Crystal & Symmetry & Method & Largest atom-resolved magnetic moment [μ_B] & μ$_{0M}$ [T] & Fermi-level spin polarization magnitude [%] & Energy gain of the FM state over the most stable alternative spin configuration [meV per magnetic atom] \\
\hline
Ti$_2$ZnH$_2$ & #139 & r2SCAN+D3 & 0.09 & 0.07 & 1 & 1 \\